Calculated properties

At the DFT-r2SCAN level, SrCaTa3NbSi8O28 in P1 shows a calculated energy band gap of 4.10 eV. At the GW (G₀W₀@r2SCAN) level, ZnAl4ON4 in R3m shows a calculated energy band gap of 3.51 eV. At the r2SCAN+D4 level, α-MoO3 shows a calculated energy band gap of 2.34 eV. In the lab, it shows a band gap of 3.1 eV (n-type). According to DFT-HSE06, CaAsP2 in P-1 has a calculated energy band gap of 0.00 eV. According to DFT-HSE06, ZnTcO3 in R3c has a calculated energy band gap of 2.74 eV. According to DFT-HSE06, MgAl2SiO6 in R3 has a calculated energy band gap of 7.75 eV. At the DFT-HSE06 level, LiCa2SbO in P4/mmm shows a calculated energy band gap of 0.95 eV. At the DFT-HSE06 level, KAl2SnBi3 in R3m shows a calculated energy band gap of 0.14 eV.